First-principles data

At the PBEsol on rescaled r²SCAN geometries level, an additional Cl atom in a-Ir45Ta55 (for 50% equilibrium filling of the most stable site under ideal Cl2 gas, averaged over the simulated samples) (remark: not checked against measurements; the glass itself settled at a site, which makes this unsure; a most stable site has a host atom moved to another place, and a lower one may have been missed; a site's energy may be too low, if the glass itself settled; a learned potential made the glass) shows a log₁₀(P_gas/1 bar) at T = 25 °C of 29.3, a log₁₀(P_gas/1 bar) at T = 100 °C of 25.3 and a log₁₀(P_gas/1 bar) at T = 400 °C of 18.2.

At the HSE06 hybrid DFT level, the yttrium-carbon pair (Y(Al)–C(N)) in AlN (charge 0, spin 1/2, about C3v symmetry, nucleus: Al with 4 N at 1.90 to 1.92 Å, 2.73 Å from the atom with the most spin) (remark: the isotropic part lacks core polarization) shows a ²⁷Al Fermi contact coupling A_iso of -5.01 MHz and a ²⁷Al dipolar hyperfine coupling b (A∥ = a_iso + 2b) of 0.54 MHz.